AlMo2W in P4_2/mmc was studied in r²SCAN, where its lattice constant a equals 4.933 Å and its lattice constant c equals 4.999 Å.
Within PBEsol, an Au(Si) center (site 2 of 3) in Nb5Si3 in Fmmm (1 out of 12) is found to have a density of states within about 0.4 eV of the Fermi level of 0.404 states/eV per atom.
Sr2Ca3Ir2 in P-1 was studied in PET-MAD-S 1.6 (machine-learned potential), where its volume equals 29.2 Å³/atom.
The (001) surface of SrNbO3 in Pnma (5.7 Å film) was studied in PBEsol+DMFT, where its largest lasting moment of a d shell in the paramagnet equals 0.300 μB, its largest instantaneous moment of a d shell equals 1.486 μB and its mass enhancement of the quasiparticles equals 1.362.
Within r2SCAN+rVV10, W substituting for Nb (site 1 of 4) in Ta2Nb7 in C2/m (1 in 28) is found to have a density of states within about 0.4 eV of the Fermi level of 1.305 states/eV per atom.
The (11-20) surface of MgHgTe2 in P3m1 (6.9 Å film) was studied in SCAN (remark: doubtful: it includes the strain energy of another functional's geometry), where its surface energy equals 0.25 J/m2.
Within HSE06, Ba3NiO4 in R-3c is found to have a computed band gap of 3.14 eV.
A Na(Mg) center in Mg3N2 in Ia-3 (1 out of 24) was studied in r²SCAN, where its net spin moment of the cell equals 1 μB and its largest spin moment on one atom equals 0.365 μB.
the Mo3Ta2(0001) surface in R-3m (thickness t = 18.5 Å) was studied in r2SCAN+SOC, where its work function equals 3.80 eV.
Within PBEsol, an Al(In) center in wolframite-type VInO4 (1 out of 4) is found to have a substitution energy of -2.94 eV.
Within HSE06, Sn substituting for B (site 2 of 2) in Al4B3As7 in Imm2 (1 in 6) is found to have a computed widest gap near the Fermi level of 1.254 eV and a computed gap between filled and empty levels of 0.000 eV.
Within HSE06, Mg4IrPtSi2 in P-6m2 is found to have a computed band gap of 0.00 eV.
Within r2SCAN+rVV10, Zn substituting for V in zircon-type LuVO4 in I41/amd (1 in 6) is found to have a substitution energy of 10.83 eV.
Within r2SCAN+rVV10, a Ga(Sn) center in Pt2SnHfSe8 in P-1 (1 out of 4) is found to have a lattice constant a of 3.742 Å, a lattice constant b of 6.542 Å, a lattice constant c of 11.91 Å, a mean distance from the doped site to its 6 nearest neighbours of 2.623 Å and a change in volume per atom of -1.494 %.
Within BEEF-vdW, a Mg(Ti) center (site 1 of 3) in Cu3CoTi4 in P4mm (1 out of 16) is found to have a density of states within about 0.4 eV of the Fermi level of 0.930 states/eV per atom, a spin polarisation near the Fermi level of -13.72 %, a net spin moment of the cell of 2.017 μB and a largest spin moment on one atom of 0.746 μB.
Within r²SCAN, a Fe(Co) center in Pt3Co in Pm-3m (1 out of 8) is found to have a substitution energy of -0.57 eV.
Within r²SCAN, AlAuSeS in Cm (remark: doubtful) is found to have an electron effective mass of 0.32 m_e.
Within LDA, K5PdO2Br in P4/mmm is found to have a computed widest gap near the Fermi level of 0.432 eV and a computed gap between filled and empty levels of 0.432 eV.
A film, in (010) orientation, of Zr2O (about 8 Å thick, with tin in place of the outermost zirconium) was studied in PBEsol, where its density of states within about 0.2 eV of the Fermi level equals 0.496 states/eV per atom.
Within r2SCAN+rVV10, Ag substituting for Cu in La5CuBi3 in P63/mcm (1 in 4) is found to have a substitution energy of -0.33 eV.
Within PBEsol, a Sb(Ge) center in WGe2 in I4/mmm (1 out of 18) is found to have a density of states within about 0.4 eV of the Fermi level of 0.277 states/eV per atom.
the Ga8Pt6Ge(0001) surface in R-3 (thickness t = 10.5 Å) was studied in r²SCAN, where its surface energy equals 1.18 J/m2.
Tl2MgCl4 in C2/m was studied in PBEsol, where its volume equals 25.9 Å³/atom.
Within PBEsol, Tl substituting for In in Hf2Ir2Co2InGa in P-4m2 (1 in 4) is found to have a density of states within about 0.4 eV of the Fermi level of 0.475 states/eV per atom, a spin polarisation near the Fermi level of 22.65 %, a net spin moment of the cell of 8.01 μB and a largest spin moment on one atom of 0.950 μB.
the Ga2Co3Ge2(100) surface in Immm (thickness t = 3.9 Å) was studied in PBEsol, where its surface energy equals 1.44 J/m2.
Within r²SCAN, a Na(Lu) center in M'-TaLuO4 (1 out of 4) is found to have a net spin moment of the cell of 2 μB and a largest spin moment on one atom of 0.429 μB.
A neutral V(Rb) center in PdKRb2F6 in I4/m (30-atom host supercell, chemical potentials taken from the elemental phases) was studied in PBEsol, where its formation energy equals 3.42 eV.
Within r²SCAN, the Mn4NbP2(001) surface in P4_2/mnm (thickness t = 3.6 Å) is found to have a density of states within about 0.4 eV of the Fermi level of 1.121 states/eV per atom.
the RuTl2Cl2Br4(001) surface in C2/m (thickness t = 11.6 Å) was studied in PBEsol, where its surface energy equals 0.09 J/m2.
Within HSE06, a Na(Ca) center in Al3PdCa2 in P6_3/mmc (1 out of 12) is found to have a density of states within about 0.4 eV of the Fermi level of 0.334 states/eV per atom.
A neutral V(Au) center in InAuTe2 in Pbcn (32-atom host supercell, chemical potentials taken from the elemental phases) was studied in HSE06+D3(BJ) (remark: doubtful: it includes the strain energy of another functional's geometry), where its formation energy equals 1.08 eV.
Within LDA, Ag2Cd3HgAl2S8 in Pm (remark: doubtful: it includes the strain energy of another functional's geometry) is found to have a formation energy of -0.67 eV/atom.